DFT results

Q: What does PBE+D3(BJ) give for a 2D sheet of SnSeTe (bilayer, parallel stacking, Te over Se) (remark: doubtful)?
A: The work function is 5.3 eV.

Q: What does rev-vdW-DF2 give for W4SeTe7 [Pm, monoclinic] (remark: doubtful)?
A: The hole mass (harmonic mean over directions) is 1.452 m_e.

Q: What does PBE+D3 give for Ga3AsSb2 [P3m1]?
A: The volume is 28 Å³ per atom.

Q: What does PET-MAD-S 1.6 (machine-learned potential) give for NbMoAs2 [P2_1/m, monoclinic]?
A: The volume is 17 Å³ per atom.

Q: What does DFT-PBE give for Al2GaSb3 [I-4m2, tetragonal]?
A: The volume is 30 Å³ per atom.

Task: estimate the DFT-PBE result for TiMo2RuN2 [Imm2, orthorhombic].
Answer: density of states within about 0.4 eV of the Fermi level 0.579 states/eV per atom

Q: What does DFT-r2SCAN give for SnSi [R-3m]?
A: The density of states within about 0.4 eV of the Fermi level is 0.182 states/eV per atom.

Q: What does EAM (force field) give for FeCoPt3PdNi2 [Pmm2, orthorhombic] ((2,2) superlattice)?
A: The volume is 13 Å³ per atom.

Q: What does DFT-r2SCAN give for NiSe [R3m]?
A: The density of states within about 0.4 eV of the Fermi level is 0.535 states/eV per atom.

Q: What does DFT-PBE give for Al3AsSb2 [P3m1, trigonal]?
A: The density is 3.952 g/cm³, the mean distance to the nearest neighbour is 2.589 Å, the lattice constant a is 4.291 Å, the lattice constant c is 10.52 Å and the mean distance from Al to its 4 nearest neighbours is 2.630 Å.

Q: What does DFT (LDA) give for a 2D sheet of Bi2S3 (parallel-stacked bilayer, S on top of S)?
A: The computed band gap is 0.8 eV.

Q: What does PBEsol+D3(BJ) give for a sheet of Bi2SSe2?
A: The ionization potential is 5.8 eV.